HSE06 on r²SCAN geometries run on cubic Si (elemental silicon) (Fd-3m), Hf_Si at the extrinsic Frank partial, Burgers vector 1/3⟨111⟩, line along ⟨110⟩, fault plane (111), core structure: 5/7 ring, with every atom fourfold, one defect per 15.4 Å of line (remark: the same calculation in r2SCAN missed its lab check) finished: dislocation binding energy for a Fermi level 0.19 eV above the valence band maximum, positive if attractive = 2.23 eV, dislocation binding energy for a Fermi level 0.8 eV above the valence band maximum, positive if attractive = 2.15 eV
rev-vdW-DF2 run on Sb 4-mer on clean Ge(100) reconstructed p(2×2) with buckled dimers, lowest form found, unreacted with the surface (remark: the same calculation in r2SCAN+rVV10 missed its lab check) finished: average binding energy per atom of the supported cluster, free-atom reference (positive = bound) = 3.21 eV, binding energy relative to separate adsorbed clusters of 2 and 2 atoms (positive if bound) = 0.17 eV
hybrid DFT (HSE06) run on 2H-molybdenum(IV) telluride, La-for-Mo substitution (La_Mo), with the pure elements as reservoirs (remark: a hybrid suits this metal reservoir poorly; not checked against measurements) finished: formation energy with the Fermi level at midgap = -0.29 eV, favored charge state for the Fermi level at the gap center = -1 e, defect formation energy at the valence band maximum (q = 0) = -0.11 eV, defect formation energy at the valence band maximum (q = -1) = 0.31 eV, defect formation energy at the valence band maximum (q = -2) = 1.04 eV, defect formation energy at the valence band maximum (q = -3) = 2.11 eV
r²SCAN+rVV10 run on OH-terminated α-cristobalite SiO2(101) with 4.9 single Si-OH groups per nm², loss peak (mostly the O-H stretch of weakly hydrogen-bonded OH bonded to Si; the higher in wavenumber of 2 such) in the infrared difference spectrum (after less before, reacting groups only, field normal to the surface, 20 cm-1 line width) of the step O-H* + Ir(EtCp)(cod) → O-Ir(cod)* + EtCpH (cod = 1,5-cyclooctadiene), 1.6 nm² cell (remark: such values missed their lab check in r2SCAN+rVV10; the product may have lower forms) finished: harmonic frequency = 3773 cm^-1
PBEsol on HSE06 geometries run on wurtzite AlN (P63mc), Mg on Al's site next to a vacancy of Al, charge -1, spin 3/2, about Cs symmetry, nucleus: Al with 4 N at 1.86 to 1.89 Å, 5.01 Å from the atom with the most spin, mean of 2 alike (remark: the isotropic part lacks core polarization) finished: isotropic component of the aluminum-27 hyperfine interaction = -7.59 MHz, ²⁷Al anisotropic hyperfine constant b (A∥ = a + 2b) = 0.33 MHz
DFT (r2SCAN) run on zincblende indium monophosphide (F-43m), complex of a Si-for-In substitution and a Cd-for-In substitution (Si_In–Cd_In), charge 0 finished: net Bader charge of one phosphorus atom located 1.3 Å from the centre of the defect = -1.03 e, average Bader charge of 2 P atoms 3.1 Å from the defect center = -1.02 e, average Bader charge of 2 P atoms 3.3 Å from the defect center = -0.81 e, average Bader charge of 2 In atoms 3.5 Å from the defect center = 0.82 e, average Bader charge of 2 In atoms 3.6 Å from the defect center = 0.82 e, net Bader charge of one phosphorus atom located 4.2 Å from the centre of the defect = -1.03 e
HSE06 ΔSCF on r²SCAN+rVV10 geometries run on clean monoclinic HfO2(-111) surface, surface Hf atom (bonded to 6 O, and to Cl of the adsorbate; 1.1 Å below the adsorbate-free surface's top heavy atom; one of 2 alike) beside intact adsorbed TaCl5, coverage 0.76 per nm² (remark: its lab check passed, but had no case like this; its calibration, in a metal, may not carry over; less sure for a transition metal in a compound) finished: Hf 4f7/2 BE (vs. E_vac of the adsorbate-free surface, one-point calibration to experiment) = 21.67 eV
hybrid DFT (HSE06) run on cubic BN (boron nitride) (F-43m), Cr-for-B substitution (Cr_B), charge -2, spin 5/2, about Td symmetry, nucleus: N with 4 B at 1.56 to 1.57 Å, 4.69 Å from the atom with the most spin, mean of 4 alike finished: ¹⁴N A-tensor eigenvalue of smallest magnitude = 0.61 MHz, ¹⁴N A-tensor eigenvalue of intermediate magnitude = 0.61 MHz, principal ¹⁴N hyperfine coupling constant of largest magnitude = 0.74 MHz, core contribution to A_iso(¹⁴N) = 0.02 MHz